When Zr on In's site in In2Se3 in Imm2 is calculated with r²SCAN+rVV10 with HSE06 band edges, the transition level ε(+/0) measured from the VBM is 1.12 eV and the transition level ε(+/0) measured down from the CBM is 0.01 eV.
We ran HSE06 on a vacant P site (Va_P) in monoclinic Sr₅P₈ in C2/m (Wyckoff site 4i, x = 0.45, y = 0, z = 0.34) (remark: further charges may be stable) and found that its transition level ε(+/-) measured from the VBM is 1.82 eV and its transition level ε(+/-) measured down from the CBM is 0.05 eV.
When Ni substituting for Mg (Ni_Mg) in olivine-type Mg₂SiS₄ in Pnma (at (0, 0, 0), Wyckoff 4a) is calculated with r²SCAN with HSE06 band edges, the transition level ε(2+/+) measured from the VBM is 0.03 eV, the transition level ε(2+/+) measured down from the CBM is 4.00 eV, the transition level ε(+/0) measured from the VBM is 0.75 eV, the transition level ε(+/0) measured down from the CBM is 3.28 eV, the transition level ε(0/-) measured from the VBM is 3.24 eV and the transition level ε(0/-) measured down from the CBM is 0.78 eV.
When Li on Be's site in Cd3BeS4 in I-42m is calculated with HSE06 (remark: further charges may be stable), the transition level ε(+/-) measured from the VBM is 0.43 eV and the transition level ε(+/-) measured down from the CBM is 2.28 eV.
When a Se interstitial (Seᵢ) in hexagonal lanthanum fluoroselenide in P6₃/mmc is calculated with r²SCAN with HSE06 band edges (remark: further charges may be stable), the transition level ε(2+/0) measured from the VBM is 0.58 eV and the transition level ε(2+/0) measured down from the CBM is 2.04 eV.
We ran DD-RSH-CAM on K substituting for Ba (K_Ba) in monoclinic BaSn(PO₄)₂ in C2/m (remark: further charges may be stable) and found that its transition level ε(0/-) measured from the VBM is 2.45 eV and its transition level ε(0/-) measured down from the CBM is 6.06 eV.
We ran r2SCAN on a vacant Al site paired with Si substituting for Al (Va_Al–Si_Al) in alpha-aluminum(III) oxide (remark: Si_Al–v_Al(-4) may not be converged; Si_Al–v_Al can rearrange into a lower defect) and found that its transition level ε(2-/4-) measured from the VBM is 7.25 eV.
When C on P's site in Zn2Si2AsP3 in C2 (site 2b at 0 0.74 0.5) is calculated with DD-RSH-CAM, the transition level ε(0/-) measured from the VBM is 0.04 eV and the transition level ε(0/-) measured down from the CBM is 1.90 eV.
We ran HSE06 on a S substitutional paired with a P substitutional (S_Si–P_Si) in diamond cubic elemental silicon and found that its transition level ε(+/0) measured from the VBM is 1.06 eV and its transition level ε(+/0) measured down from the CBM is 0.08 eV.
We ran r²SCAN with HSE06 band edges on Cl at an interstitial site (Clᵢ) in diamond-cubic germanium and found that its transition level ε(+/0) measured from the VBM is 0.76 eV and its transition level ε(+/0) measured down from the CBM is 0.00 eV.
We ran DD-RSH-CAM on Li substituting for Ca (Li_Ca) in barytocalcite barium calcium carbonate (remark: further charges may be stable) and found that its transition level ε(0/-) measured from the VBM is 2.13 eV and its transition level ε(0/-) measured down from the CBM is 7.31 eV.
When Dy vacancy in Dy3AgGeS7 in P63 is calculated with HSE06 (remark: 4f levels left out), the transition level ε(-/3-) measured from the VBM is 1.06 eV and the transition level ε(-/3-) measured down from the CBM is 1.86 eV.
When a vacant Ag site (Va_Ag) in keutschite (AgCu₂AsS₄) is calculated with r²SCAN with HSE06 band edges, the transition level ε(0/-) measured from the VBM is 0.04 eV and the transition level ε(0/-) measured down from the CBM is 1.16 eV.
We ran HSE06 on a vacant O site paired with C substituting for O (Va_O–C_O) in monoclinic zirconium(IV) oxide in P2₁/c (remark: C_O–v_O(+8) is lower with its parts further apart; the host may rearrange around C_O–v_O(+8); C_O–v_O(+8) may not be converged; C_O–v_O(+6) may not be converged) and found that its transition level ε(8+/6+) measured from the VBM is 1.48 eV and its transition level ε(8+/6+) measured down from the CBM is 3.73 eV.
When a Ca-on-Mg antisite defect (Ca_Mg) in double perovskite calcium magnesium tungstate is calculated with r²SCAN with HSE06 band edges (remark: further charges may be stable), the transition level ε(+/0) measured from the VBM is 1.08 eV and the transition level ε(+/0) measured down from the CBM is 3.77 eV.
When Cl on S's site in NaS2 in I-42d (site 16e at 0.03 0.25 0.3) is calculated with r²SCAN with HSE06 band edges (remark: further charges may be stable), the transition level ε(0/-) measured from the VBM is 1.69 eV and the transition level ε(0/-) measured down from the CBM is 1.41 eV.